Computed values

Q: What does LDA give for MnNi3 in P-6m2?
A: The net spin moment is 0.3 μ_B/atom.
When MnNi3 (Pm-3m) is measured, the saturation moment per atom is 1.015 μB (ordered, annealed 3 weeks at 470 C, extrapolated to infinite field and 0 K, specific magnetization).

Q: What does Stillinger-Weber (force field) give for trigonal Hg3S2Se in P3m1, #156 (at a pressure of 4 GPa)?
A: The cell volume per atom is 25 Å^3/atom.

Q: What does GGA-PBE give for monoclinic TiZr3O6S2 in Pm, #6?
A: The E_f is -2.8 eV/atom.

Task: estimate the LDA result for rhombohedral AuO2 in R-3m, #166.
Answer: density of states N(E) averaged over approximately EF ± 0.2 eV 0.792 states/eV per atom and average Fermi velocity 2.281 10⁵ m/s